At the HSE06@PBE level, AlIn<sub>3</sub>P<sub>3</sub>As (space group Aem2, no. 39) (+1% uniaxial strain along [010]) shows a theoretical energy band gap of 1.67 eV.
According to DFT-PBEsol, PbCsI<sub>3</sub> (space group I4/mcm, no. 140) has a theoretical energy band gap of 1.34 eV.
According to WC, YScO<sub>3</sub> (space group R3c, no. 161) (-0.75% uniaxial strain along [0001]) has a theoretical energy band gap of 4.45 eV. Measurements on YScO3 (amorphous) find a band gap of 6.0 eV (film).
According to DFT-PBEsol, δ-AuSn (space group P63/mmc) (at 2 GPa) has a theoretical energy band gap of 0.00 eV. Experimentally, AuSn (B8_1, P63/mmc) at ambient pressure has a band gap of 0 eV (a metal, no gap).